Calculated properties

crystal  system  method  remark  result
fluorinated bixbyite In2O3(111), with 10.1 F per nm²  band of the In-F stretch of F bonded to two In (4 modes per cell), 1.8 nm² cell  r2SCAN+rVV10  such values missed their lab check in r2SCAN+rVV10; one of several forms of this termination; noisy force constants; less sure, as it couples to atoms that were held  harmonic vibrational frequency of the band's lowest mode 404 cm-1; harmonic wavenumber of the highest mode in the band 452 cm-1; harmonic wavenumber for polarization perpendicular to the surface 427 cm-1; harmonic wavenumber ν̃ probed by an in-plane electric field 433 cm-1
Ge(100)-(2×1), with one OH and one H on each dimer, and every OH on the same side of the row  band of the O-H stretch of weakly hydrogen-bonded OH bonded to Ge (2 modes per cell) at the reacting site after the step O-H* + SiMe3(NMe2) → O-SiMe3* + HNMe2, 1.3 nm² cell  r2SCAN+rVV10  the product may have lower forms  harmonic vibrational frequency of the band's lowest mode 3658 cm-1; harmonic wavenumber of the highest mode in the band 3683 cm-1
hydroxylated (-111)-oriented monoclinic HfO2 surface with 2.3 × 10¹⁴ terminal and 2.3 × 10¹⁴ bridging OH per cm²  band of the umbrella of CH3 bonded to Si (2 modes per cell) at the reacting site after the step O-H* + SiMe2(NMe2)2 → O-SiMe2(NMe2)* + HNMe2, computational cell 1.3 nm² in area  r2SCAN+rVV10  such values missed their lab check in r2SCAN+rVV10; the product may have lower forms  harmonic vibrational frequency of the band's lowest mode 1254 cm-1; harmonic wavenumber of the highest mode in the band 1268 cm-1; harmonic wavenumber for polarization perpendicular to the surface 1268 cm-1; harmonic wavenumber ν̃ probed by an in-plane electric field 1256 cm-1
α-cristobalite SiO2(101) with 4.9 single silanols per nm²  band of the bend of OH bonded to Hf and Si (mixed with the bend of OH bonded to Si; motion of the slab's own bonds; the higher in wavenumber of 2 such; 2 modes per cell) at the reacting site before the step Hf-O-H* + ZrCl4 → Hf-O-ZrCl3* + HCl (earlier: HfCl4 binds at O-H and loses Cl as HCl, then H2O replaces the grafted group's Cl with OH, releasing HCl (three times)), 1.6 nm² cell  r2SCAN+rVV10  such values missed their lab check in r2SCAN+rVV10  harmonic vibrational frequency of the band's lowest mode 996 cm-1; harmonic wavenumber of the highest mode in the band 1015 cm-1; harmonic wavenumber for polarization perpendicular to the surface 996 cm-1; harmonic wavenumber ν̃ probed by an in-plane electric field 1005 cm-1
fluorinated wurtzite ZnO(10-10), with 11.9 F per nm²  band of the antisymmetric Zn-F stretch of F bonded to two Zn (mixed with the skeletal bend at Zn bonded to two F and two O; skeletal bend at Zn bonded to four F and O; the higher in wavenumber of 2 such; 8 modes per cell), computational cell 1.3 nm² in area  r2SCAN+rVV10  such values missed their lab check in r2SCAN+rVV10  harmonic vibrational frequency of the band's lowest mode 400 cm-1; harmonic wavenumber of the highest mode in the band 489 cm-1
a-Si2N2O with NH2, OH and NH surface densities of 1.7, 3.4 and 3.4 nm⁻²  band of the scissor of NH2 bonded to Si (2 modes per cell), computational cell 1.2 nm² in area  r2SCAN+rVV10  such values missed their lab check in r2SCAN+rVV10; one small patch, and a learned potential made the glass  harmonic vibrational frequency of the band's lowest mode 1570 cm-1; harmonic wavenumber of the highest mode in the band 1581 cm-1; harmonic wavenumber for polarization perpendicular to the surface 1580 cm-1; harmonic wavenumber ν̃ probed by an in-plane electric field 1574 cm-1
β-Si3N4(0001) surface terminated with 6.0 NH2 and 6.0 NH per nm²  band of the scissor of NH2 bonded to Si (5 modes per cell) at the reacting site before the step Mo(CO)6 → Mo(CO)5* + CO, computational cell 1.5 nm² in area  r2SCAN+rVV10  such values missed their lab check in r2SCAN+rVV10  harmonic vibrational frequency of the band's lowest mode 1522 cm-1; harmonic wavenumber of the highest mode in the band 1534 cm-1; harmonic wavenumber for polarization perpendicular to the surface 1534 cm-1; harmonic wavenumber ν̃ probed by an in-plane electric field 1524 cm-1
diamond(111) with each topmost C atom bonded to one H atom  band of the C-H stretch of CH bonded to three C (4 modes per cell) at the reacting site after the step C-H* + MoO2Cl2 → C-MoO2Cl* + HCl, computational cell 0.9 nm² in area  r2SCAN+rVV10  the product may have lower forms  harmonic vibrational frequency of the band's lowest mode 2997 cm-1; harmonic wavenumber of the highest mode in the band 3020 cm-1
AlN(0001), with NH2 on three in four of the top Al atoms and NH3 on the rest  band of the Al-N stretch of NH3 bonded to Al (mixed with the motion of the slab's own bonds; wag of NH2 bonded to Al; 4 modes per cell), 1.0 nm² cell  r2SCAN+rVV10  the slab has an unscreened polarization field  harmonic vibrational frequency of the band's lowest mode 578 cm-1; harmonic wavenumber of the highest mode in the band 585 cm-1
otherwise unpassivated Si(001)-2×1 surface  band of the bend of SnH bonded to three Si (2 modes per cell) at the reacting site before the step Cl* + H* → HCl(g) (at neighbouring atoms of two dimers in one row (Si-Cl and Sn-H)), computational cell 2.4 nm² in area  r2SCAN+rVV10  -  harmonic vibrational frequency of the band's lowest mode 453 cm-1; harmonic wavenumber of the highest mode in the band 470 cm-1
amorphous Al2O3 with 7.2 OH per nm²  band of the symmetric C-H stretch of CH3 bonded to Si (3 modes per cell) at the reacting site after the step O-H* + SiMe3(NMe2) → O-SiMe3* + HNMe2, 1.1 nm² cell  r2SCAN+rVV10  such values missed their lab check in r2SCAN+rVV10; one small patch, and a learned potential made the glass; the product may have lower forms  harmonic vibrational frequency of the band's lowest mode 2997 cm-1; harmonic wavenumber of the highest mode in the band 3008 cm-1; harmonic wavenumber for polarization perpendicular to the surface 3007 cm-1; harmonic wavenumber ν̃ probed by an in-plane electric field 3001 cm-1
clean Si0.5Ge0.5(001)-2×1  band of the bend of SiH bonded to Ge and two Si (2 modes per cell) at the reacting site after the step AsH3(g) → AsH2* + H* (at the two atoms of one dimer (bare Si and bare Si)), 2.5 nm² cell  r2SCAN+rVV10  the product may have lower forms  harmonic vibrational frequency of the band's lowest mode 609 cm-1; harmonic wavenumber of the highest mode in the band 622 cm-1